DFT results

r²SCAN gives an O atom (of a hydroxyl; neighbours Ga at 1.87 Å (which has 4 O), Zn at 2.09 Å (5 O), Ga at 2.29 Å (5 O); H at 0.980 Å; 0.98 Å from the defect) at interstitial H (charge -1; as a hydroxyl; nearest metals Ga at 2.3 Å, Ga at 2.3 Å, Zn at 2.4 Å, Zn at 2.5 Å and In at 3.2 Å) in amorphous InGaZnO4 (cooled at 270 K/ps) (remark: not checked against measurements; a learned potential made the glass; metals trap two of the electrons, and in HSE06 such forms are almost never as stable as charge +1; includes a lasting rearrangement of the glass; without the cell's charged background, about 0.2 eV higher per unit of positive charge; with the core hole its sign may differ) an initial-state O 1s binding energy relative to the average for oxygen in the defect-free film of 0.81 eV and an initial-state ΔBE(O 1s) vs. the same atom without the defect of 1.18 eV.